Task: estimate the r2SCAN+rVV10 shifted to the HSE06 gap result for ZnC8O4F4·4H2O (P-1).
Answer: direct absorption edge (α = 1 μm⁻¹) 4.45 eV, theoretical absorption edge offset above Eg 0.00 eV, direct absorption edge (α = 10 μm⁻¹) 4.53 eV, direct-transition absorption coefficient α(589 nm) 0.00 per μm and limiting efficiency of a 0.5-micrometre-thick solar cell based on the direct absorption spectrum 0.0 %

Task: estimate the r2SCAN shifted to the HSE06 gap+SOC result for C2MgO6Pb (R-3).
Answer: direct absorption edge (α = 1 μm⁻¹) 5.29 eV, theoretical absorption edge offset above Eg 0.10 eV, direct absorption edge (α = 10 μm⁻¹) 5.29 eV, direct-transition absorption coefficient α(589 nm) 0.00 per μm and limiting efficiency of a 0.5-micrometre-thick solar cell based on the direct absorption spectrum 0.0 %

Q: What does r2SCAN+U shifted to the HSE06 gap give for CuMnO8Se2 (C2/m)?
A: The direct absorption edge (α = 1 μm⁻¹) is 3.67 eV, the theoretical absorption edge offset above Eg is 0.60 eV, the direct absorption edge (α = 10 μm⁻¹) is 3.76 eV, the direct-transition absorption coefficient α(589 nm) is 0.00 per μm and the limiting efficiency of a 0.5-micrometre-thick solar cell based on the direct absorption spectrum is 1.0 %.

Q: What does r2SCAN+U shifted to the HSE06 gap give for MnNpO6Pa (C2/c)?
A: The direct absorption edge (α = 1 μm⁻¹) is 3.04 eV, the theoretical absorption edge offset above Eg is 0.15 eV, the direct absorption edge (α = 10 μm⁻¹) is 3.90 eV, the direct-transition absorption coefficient α(589 nm) is 0.00 per μm and the limiting efficiency of a 0.5-micrometre-thick solar cell based on the direct absorption spectrum is 3.6 %.

Task: estimate the r2SCAN+rVV10 shifted to the HSE06 gap result for Fr2Na3Cl5 (Immm).
Answer: direct absorption edge (α = 1 μm⁻¹) 5.68 eV, theoretical absorption edge offset above Eg 0.11 eV, direct absorption edge (α = 10 μm⁻¹) 6.85 eV, direct-transition absorption coefficient α(589 nm) 0.00 per μm and limiting efficiency of a 0.5-micrometre-thick solar cell based on the direct absorption spectrum 0.0 %

Q: What does r2SCAN+rVV10 shifted to the HSE06 gap give for C5H5N6NaO (P21/c)?
A: The direct absorption edge (α = 1 μm⁻¹) is 4.60 eV, the theoretical absorption edge offset above Eg is 0.06 eV, the direct absorption edge (α = 10 μm⁻¹) is 4.66 eV, the direct-transition absorption coefficient α(589 nm) is 0.00 per μm and the limiting efficiency of a 0.5-micrometre-thick solar cell based on the direct absorption spectrum is 0.0 %.

Q: What does r2SCAN+rVV10 shifted to the HSE06 gap give for C12H17ClO3 (P-1)?
A: The direct absorption edge (α = 1 μm⁻¹) is 5.28 eV, the theoretical absorption edge offset above Eg is 0.05 eV, the direct absorption edge (α = 10 μm⁻¹) is 7.14 eV, the direct-transition absorption coefficient α(589 nm) is 0.00 per μm and the limiting efficiency of a 0.5-micrometre-thick solar cell based on the direct absorption spectrum is 0.0 %.

Q: What does r2SCAN shifted to the HSE06 gap give for F9Li2NpTl3 (P-3m1)?
A: The direct absorption edge (α = 1 μm⁻¹) is 4.93 eV, the theoretical absorption edge offset above Eg is 1.14 eV, the direct absorption edge (α = 10 μm⁻¹) is 6.66 eV, the direct-transition absorption coefficient α(589 nm) is 0.00 per μm and the limiting efficiency of a 0.5-micrometre-thick solar cell based on the direct absorption spectrum is 0.0 %.